Task: estimate the r2SCAN meta-GGA result for a (2 1 0) slab of Pd2AuAl in P4/mbm.
Answer: work function 4.78 eV

Task: estimate the rev-vdW-DF2 result for Ga6SnO10F2 in C2/m.
Answer: theoretical least direct gap 2.13 eV

Q: What does r2SCAN+rVV10 give for a (1 1 0) slab of KW4N5 in P4/mmm?
A: The work function is 4.03 eV.

Q: What does r2SCAN+U+rVV10 give for Sr7MnTaW7O32 in P1 (remark: the magnetic order is undecided)?
A: The magnetic moment is 0.08 μB per atom.

Q: What does r2SCAN+rVV10 give for LiCdGaS3 in Pnnm?
A: The formation energy is -0.92 eV per atom.

Task: estimate the r2SCAN+U result for cubic perovskite SrFeO3 in Pm-3m.
Answer: formation energy -2.24 eV per atom

Task: estimate the HSE06+D3 result for Cs2AgCuTeS in P2/m.
Answer: formation energy -0.72 eV per atom

Q: What does r2SCAN meta-GGA give for Ta4Au2C3 in P-3m1?
A: The density is 15.76 g/cm³, the energy above competing phases is 1 meV/atom, the cohesive energy is 7.39 eV/atom and the states at Fermi level is 0.24 per eV per atom.